Calculated properties

When NbAuAl (P6_3/mmc, hexagonal) is calculated with HSE06 (remark: without LO-TO splitting), the ω_max(Γ) is 332 1/cm.